Computed values

PBEsol predicts that strontium and tungsten co-doped HfO$_2$, antipolar orthorhombic phase (Pbca), at 3.12% and 3.12% of cation sites, respectively (fully relaxed, single Hf$_{30}$SrWO$_{64}$ SQS) (remark: not checked against measurements) has an energy relative to the polar orthorhombic Pca2_1 phase of -18.1 meV per formula unit.
PBEsol gives gallium-doped tetragonal Hf$_{0.25}$Zr$_{0.75}$O$_2$ (space group P42/nmc) with Ga on 6.25% of its cation sites and compensating vacancies on 1.56% of its O sites (fully relaxed, single Zr$_{23}$Hf$_7$Ga$_2$O$_{63}$ SQS) (remark: the same calculation in r2SCAN+rVV10 missed its lab check) an energy relative to the polar orthorhombic Pca2_1 phase of 3.2 meV per formula unit.
r²SCAN+rVV10 gives HfO$_2$ in the orthorhombic Pbcn structure with 12.5% Sc and 6.25% W substitution on the cation sublattice (fully relaxed, single Hf$_{26}$Sc$_4$W$_2$O$_{64}$ SQS) (remark: not checked against measurements) an energy relative to the polar orthorhombic Pca2_1 phase of 33.1 meV per formula unit.
HSE06 on r²SCAN+rVV10 geometries predicts that lanthanum and phosphorus co-doped HfO$_2$, monoclinic P21/c polymorph, 6.25% and 6.25% of cation sites respectively (fully relaxed, single Hf$_{28}$La$_2$P$_2$O$_{64}$ SQS) (remark: not checked against measurements; the polar phase is strongly distorted) has an energy relative to the polar orthorhombic Pca2_1 phase of -56.5 meV per formula unit.
LDA gives scandium-doped tetragonal Hf$_{0.25}$Zr$_{0.75}$O$_2$ (space group P42/nmc) with Sc on 12.5% of its cation sites and compensating vacancies on 3.12% of its O sites (fully relaxed, single Zr$_{21}$Hf$_7$Sc$_4$O$_{62}$ SQS) (remark: the same calculation in r2SCAN+rVV10 missed its lab check) an energy relative to the polar orthorhombic Pca2_1 phase of -20.1 meV per formula unit.
HSE06 on r²SCAN+rVV10 geometries gives the tetragonal polymorph of HfO$_2$ (P42/nmc) with 3.12% of its cation sites taken by Ba and 6.25% by Nb (fully relaxed, single Hf$_{29}$Nb$_2$BaO$_{64}$ SQS) (remark: the same calculation in r2SCAN+rVV10 missed its lab check; the tetragonal cell is distorted, and is tetragonal only on average) an energy relative to the polar orthorhombic Pca2_1 phase of 36.2 meV per formula unit.
r2SCAN gives tetragonal (P42/nmc) Hf0.25Zr0.75O2 with La on 12.5% of the cation sites and compensating vacancies on 3.12% of the O sites (stress-free, one quasi-random Zr21Hf7La4O62 cell) (remark: the same calculation in r2SCAN+rVV10 missed its lab check; the polar phase is strongly distorted; the tetragonal cell is distorted, and is tetragonal only on average) an energy relative to the polar orthorhombic Pca2_1 phase of -28.0 meV per formula unit.
r2SCAN predicts that Pbca-phase HfO$_2$:La (La on 6.25% of cation sites) with compensating vacancies on 1.56% and further uncompensated vacancies on 3.12% of O sites (fully relaxed, single Hf$_{30}$La$_2$O$_{61}$ SQS) (remark: not checked against measurements) has an energy relative to the polar orthorhombic Pca2_1 phase of -12.8 meV per formula unit.